Computed values

| crystal | symmetry | system | theory | surface energy γ [J/m²] |
|---|---|---|---|---|
| rhombohedral HfTaCN (112̄0) | R3m | 9.5 Å film | SevenNet-0 (machine-learned potential) | 2.14 |